Calculated properties

Calculations on chlorine incorporated on the sulfur sublattice (site 3 of 5) in Mo3TaS5Se3 in No. 6 (20% Cl-doped) with PBE+D3(BJ) (remark: doubtful: the average over energy may be far from the value at the Fermi level itself, and can even change the other way) yield an average DOS within approximately ±0.4 eV of the Fermi level of 0.028 states/eV per atom.

Calculations on N substituting for C in rock-salt TaC in Fm-3m (1 in 16) with r²SCAN yield an average DOS within approximately ±0.4 eV of the Fermi level of 0.284 states/eV per atom.

With MS2, we obtain for neutral antisite silicon on the germanium sublattice in Si7Ge in No. 8 (32-atom host supercell, Si-rich regime) (remark: doubtful: it includes the strain energy of another functional's geometry) an energy of formation of 0.1 eV.

Calculations on W3Mo2 in C2/m with PET-OMat-S (machine-learned potential) yield a heat of formation of 0.0 eV atom⁻¹.

Calculations on HfTiCN in No. 123 with GGA-PBE yield a heat of formation of -1.3 eV atom⁻¹.

With PBE0@PBE, we obtain for selenium incorporated on the tellurium sublattice in BeTe in No. 216 (1-in-16 replacement) a calculated widest band gap in the vicinity of the Fermi level of 3.318 eV and a calculated energy gap between occupied and unoccupied states of 3.318 eV. When undoped BeTe (F-43m) is measured, the band gap is 2.8 eV (indirect).

With MACE-MPA-0 (machine-learned potential), we obtain for the (001) facet of MnP-type PdSi in No. 62 (film 9.1 angstroms in thickness) a surface energy of 1.5 J/m^2.

With LDA, we obtain for the (11-20) surface of ScH2Cl in P6/mmm (3.6 Å film) an ionization potential (IP) of 6.5 eV.